r2SCAN+rVV10 run on a shorted capacitor of wurtzite ZnO (0001) between N-ended HfN(111) electrodes, 8 cation planes thick, rock-salt HfN strained to fit the film, abrupt single-domain model, planes counted from the interface that the polarization points away from (remark: not checked against measurements; an electrode reconstructed) finished: average cation Bader charge in cation layer 1 = 1.23 e, average cation Bader charge in cation layer 2 = 1.24 e, average cation Bader charge in cation layer 3 = 1.26 e, average cation Bader charge in cation layer 4 = 1.26 e, average cation Bader charge in cation layer 5 = 1.26 e, average cation Bader charge in cation layer 6 = 1.27 e
r2SCAN molecular dynamics run on reconstructed OH-terminated a-InGaZnO4 surface, recoil ejection of Ga(OH) from the surface, 16.61 eV recoil of Ga(OH) as a whole along the outward surface normal, 3 Ga-O bonds to the surface, Ga 2.48 Å below the highest atom, 1.16 nm² cell, 0 K, single trajectory, departing fragment = kicked atoms plus any ligands still attached, minus any atoms that broke away (remark: may be off, as the trajectory didn't conserve energy well; a learned potential made the glass) finished: kinetic energy of the leaving fragment in the normal direction, t = 8.73 fs = 15.32 eV, kinetic energy of the leaving fragment in the normal direction, t = 17.73 fs = 12.93 eV, kinetic energy of the leaving fragment in the normal direction, t = 28.23 fs = 10.15 eV, kinetic energy of the leaving fragment in the normal direction, t = 38.73 fs = 7.84 eV, kinetic energy of the leaving fragment in the normal direction, t = 52.23 fs = 5.76 eV, kinetic energy of the leaving fragment in the normal direction, t = 65.73 fs = 4.95 eV
DD-PBE0 on HSE06 geometries run on hexagonal La2O3 in No. 164, scandium replacing lanthanum, charge -1, spin 1/2, about Cs symmetry, nucleus: La with 7 O at 2.34 to 2.84 Å, with the most spin (remark: hardly checked against measurements for such a metal; the cell is far too small for this state; the orbital term is left out, and may be large; the isotropic part lacks core polarization) finished: isotropic part of the ¹³⁹La hyperfine tensor = 9.86 MHz, anisotropic HF constant b of ¹³⁹La (defined by A∥ = a + 2b) = 4.99 MHz
HSE06 hybrid DFT run on HfO2 in Pca21, N on O's site, on the O site with 3 Hf neighbours at a mean 2.10 Å, net spin 1 μB at charge +2 and 0 μB at charge +1, in a metastable form at charge +2 finished: total mass-weighted distortion ΔQ (+2/+1) = 3.21 amu^½ Å, largest single-atom relaxation between charge states +2 and +1 = 0.24 angstrom
HSE06-D3(BJ)//r2SCAN+rVV10 run on fluorinated (110) surface of rutile SnO2 bearing 9.3 F atoms per nm², reaction Sn* + 4 F* + 3 HNMe2(g) → Sn vacancy + SnF(NMe2)3(g) + 3 HF(g) at a top Sn atom (originally bonded to 5 O and 1 F), surface area of 1.29 nm² per cell (remark: r2SCAN+rVV10 missed its lab check on which materials etch; sensitive to the slab's thickness) finished: total reaction energy per atom removed = 7.05 eV
RPBE on rescaled r2SCAN geometries run on AlNi in No. 221, Cu on one Ni site paired with O displaced from the center of a second, vacant Ni site, CsCl-type, supercell with 108 lattice sites, 4.94 Å apart after relaxation, sites 4.05 Å apart in the perfect lattice, no host neighbours in common, O next to 4 Al and 1 Ni atoms (remark: not checked against measurements; may include binding to the vacancy beside O) finished: binding energy (positive for attraction) = 0.008 eV
PBE0-D3(BJ)/SMD//B3LYP-D4 run on the aqueous cleavage of the Si-N bond of Si(NHSiH3)F2-NHSiH3 (a cluster model of silicon nitride) by H2PO4⁻, 3 further explicit waters, etchant at 1 mol/L, associative path (remark: this method missed its lab check; ωB97M-V's Si-N barriers are far below those from measured etch rates) finished: activation free energy at 25 °C (largest rise from the reactants or any earlier minimum) = 39.1 kJ/mol, base-10 logarithm of the per-bond Eyring rate in s⁻¹ at 25 °C and an etchant concentration of 1 mol L⁻¹ = 5.9
r2SCAN + Kubo-Greenwood on PBEsol geometries run on Ni2Al3 in P-3m1, randomly placed N atoms on Ni sites, 6.0 per 100 lattice sites, or 15% of the Ni sites, atoms at rest, averaged over directions (remark: many defects may have changed form on relaxing) finished: ρ0 = 124 micro-ohm cm, ratio of residual resistivity ρ0 to defect content = 21 μΩ cm per % of sites
r2SCAN meta-GGA run on AlRu in No. 221, bismuth replacing ruthenium, rich limits from the elemental reference phases or the onset of spontaneous vacancy formation, neglecting secondary compound phases (remark: not checked against measurements; may not be converged with the cell's size) finished: heat of solution of bulk bismuth at the Ru-rich limit = 2.66 eV, heat of solution of bulk bismuth at the Al-rich limit = 1.24 eV
harmonic transition-state theory on optB88-vdW//rev-vdW-DF2 run on the reaction Mo(CH2CHCH2)Cp(CO)2* → MoCp(CO)2* + CH2CHCH2* on Mo(321) precovered with 1.8 (Cp) per nm², 1.67 nm² cell (remark: the same calculation in rev-vdW-DF2 missed its lab check on clean surfaces' barriers; an adsorbate's ring lies on the surface, and has nearly left its metal; it may split as it lands; the barrier may be far too high, as the path may not begin at the reactant's lowest pose; DFT didn't follow the whole path; may be too fast, as any rise to the separated fragments isn't counted) finished: log10(kf/s⁻¹) at 200 °C = 6.9, log10(kf/s⁻¹) at 300 °C = 8.2, log10(kf/s⁻¹) at 400 °C = 9.1
ωB97M-V/SMD//B3LYP-D4 run on the second transition state in the aqueous cleavage of the Si-N bond of Si(NHSiH3)2(NH2)-NHSiH3 (a cluster model of silicon nitride) by F⁻ with NH4⁺, 3 further explicit waters, etchant at 1 mol/L, its parts already together, associative path; at this point: H transfer finished: Si-N WBO (bond to leaving group) = 0.68, charge of the central Si in Knizia's intrinsic atomic orbital scheme = 1.73 e, IAO atomic charge on the departing N atom = -1.16 e
harmonic transition-state theory on r2SCAN+rVV10//rev-vdW-DF2 run on dissociation step *CH3OH → *CH3 + *OH on F/Ir(211) with 12.8 F atoms per nm² already on the surface, in-plane cell area 1.09 nm² (remark: the same calculation in rev-vdW-DF2 missed its lab check on clean surfaces' barriers; the barrier may be far too high, as the path may not begin at the reactant's lowest pose) finished: log10(kf/s⁻¹) at 200 °C = -5.5, log10(kf/s⁻¹) at 300 °C = -2.3, log10(kf/s⁻¹) at 400 °C = 0.0
HISS run on substitutional zinc (Zn_Hf) near the interface in an amorphous HfO2-on-In3GaZn2O8 stack, both layers amorphous, distance to interface 2 = 2.5 Å, in a-HfO2, O coordination number 7 (remark: one site in one model; includes a wider rearrangement of the stack; involves a charge at which the stack's own anions bond to each other; the same calculation in HSE06 missed its lab check) finished: Fermi level above the amorphous In3GaZn2O8 VBM at which charge states 0 and -2 have equal formation energy = 2.10 eV
ωB97M-V/C-PCM//B3LYP-D4 run on NH3-promoted aqueous-phase hydrolysis of the Si-Ge linkage in the SiH2(OH)-GeH3 cluster representing SiGe, associative pathway, 3 additional explicit waters, etchant concentration 1 mol/L (remark: this method missed its lab check) finished: Gibbs free energy of the reactant complex relative to the separated reactants at 25 °C = 20.7 kJ/mol, Gibbs free energy of the first transition state (Si-O bond formation and H transfer) relative to the separated reactants at 25 °C = 52.5 kJ/mol, ΔG of the first intermediate (adduct) vs. separated reactants at 25 °C = 41.0 kJ/mol, free energy of the second transition state (Si–Ge bond breaking) relative to the isolated reactants at 25 °C = 43.0 kJ/mol, Gibbs energy of the 2nd intermediate with respect to the infinitely separated reactants at 25 °C (bond ruptured, new group attached to the centre) = 6.6 kJ/mol, ΔG‡ for H transfer via TS3 measured from the separated reactants at 25 °C = 20.7 kJ/mol
PBEsol on HSE06 geometries run on monoclinic O2Zr, tantalum replacing zirconium, charge 0, spin 1/2, about C1 symmetry, nucleus: Ta with 7 O at 2.01 to 2.23 Å, part of the defect and with the most spin (remark: transition-metal guests' couplings missed their lab check; much of the isotropic part may be the PAW potential's error; the PAW potential made test molecules' isotropic parts too large; the orbital term is left out, and may be large; the isotropic part lacks core polarization) finished: A_iso(¹⁸¹Ta) = -221 MHz
r2SCAN with HSE06 band edges run on Al3N4Y in No. 8, platinum replacing aluminum, ordered compound, not a random alloy, Wyckoff site 2a, 4 × N at d_avg = 1.95 Å (remark: such peaks were too low in GaN) finished: Eem (radiative h⁺ capture, initial charge -1) = 1.37 eV